First-principles data

Calculations on Ti-site Mn (MnTi) in rutile TiO2 (charge +1, spin 2, about C1 symmetry, nucleus: Ti with 6 O at 1.91 to 2.07 Å, 2.92 Å from the atom with the most spin, mean of 2 alike) with r2SCAN on HSE06 geometries (remark: hardly checked against measurements for such a metal; a lower, rearranged state exists; in a test radical the isotropic part was over 25% off the all-electron value) yield a ⁴⁷Ti isotropic hyperfine coupling constant of -1.69 MHz and a dipolar hyperfine constant T for ⁴⁷Ti (A∥ = a_iso + 2T) of -0.22 MHz.